Simulation summary

Crystal, Symmetry, System, Theory, Electron work function [eV]
SrSnP(100) slab, No. 129, t_film = 6.5 Å, DFT-PBEsol, 3.35
HfTi2N3(010) slab, No. 15, t_film = 4.6 Å, DFT-PBEsol, 3.34
AuCdSn2(10-10) slab, No. 164, t_film = 11.7 Å, DFT-PBE, 4.03
RuAl2(100) slab, No. 139, t_film = 9.4 Å, DFT-r2SCAN, 4.32